BiScS3 in R3c, no. 161
functional: r2SCAN+rVV10
electrons' distance to the next band at their edge: 0.17 eV
holes' least distance to the next band, among the states near their edge: 0.21 eV
hole mass in the lightest direction: 0.95 mₑ
hole mass in the heaviest direction: 1.03 mₑ
distance from the holes' edge to the other spin's: 0.00 eV
holes' distance to the next band at their edge: 0.57 eV

CdIn2S4 in Fd-3m
functional: r2SCAN+rVV10
electrons' distance to the next band at their edge: 0.50 eV
holes' least distance to the next band, among the states near their edge: 0.00 eV
hole mass in the lightest direction: 1.44 mₑ
hole mass in the heaviest direction: 1.44 mₑ
distance from the holes' edge to the other spin's: 0.00 eV
holes' distance to the next band at their edge: 0.41 eV
lab value: hole mass 0.3 m_e